Simulation summary

## NaBiCo₂O₆ [R3, no. 146]
DFT-HSE06 results
calculated band gap: 0.74 eV

## La₂Hf₃N₆ [I4/mmm, no. 139]
DFT-r2SCAN results
atomic volume: 14.6 A^3/atom

## TlTcO₃ [Fd3̄m, no. 227], double counting: following, kelvin: 600
PBEsol+DMFT at 600 K, paramagnetic results
charge gap of the paramagnetic DMFT solution: 0.0 eV
DMFT mass enhancement 1/Z: 2.5
γ_DMFT per f.u.: 31.9 mJ/(mol K²)
largest screened local moment along one axis from paramagnetic DMFT: 1.2 μB
highest DMFT-calculated instantaneous local moment along the quantization axis: 2.04 μB

## ScNbO₃ [R32, no. 155]
DFT-r2SCAN results
density ρ: 5.23 g/cc
decomposition energy ΔE_d (compound minus competing phases): 219 meV/atom
E_coh: 6.83 eV per atom
density of states at the Fermi energy: 0.18 per eV per atom

## Rb2KAu7 [P3m1]
DFT-r2SCAN results
enthalpy of formation: -0.27 eV per atom

## Tl₂PdBr₅Cl [I4, no. 79]
r2SCAN+rVV10 results
density ρ: 6.15 g/cc
decomposition energy ΔE_d (compound minus competing phases): 2 meV/atom
E_coh: 2.67 eV per atom

## monoclinic bismuth manganite [C2/c, no. 15], element: Mn
PBEsol+U+V (U and V by linear response) results
PBEsol+U+V max. site moment: 3.50 μB

## Li₂V₃O₇ [C2/m, no. 12]
r2SCAN+U results
atomic volume: 10.0 A^3/atom

## NiFe₃O₅F [C2, no. 5]
r2SCAN+U results
calculated minimum direct band gap: 2.48 eV

## HfMnCo₂H [P4₂/mmc, no. 131]
DFT-r2SCAN results
largest atomic magnetic moment: 3.46 μB
spontaneous magnetization: 1.19 T
absolute value of the spin polarization at E_F: 88 %
energy of the lowest non-ferromagnetic order relative to the ferromagnetic state: 156 meV per magnetic atom

## (S₂Cl₂)(POCl₃) [P1, no. 1]
r2SCAN+D4 results
density ρ: 1.93 g/cc
decomposition energy ΔE_d (compound minus competing phases): 18 meV/atom

## LiEuGaS₃ [C2/m, no. 12]
DFT-r2SCAN results
atomic volume: 27.5 A^3/atom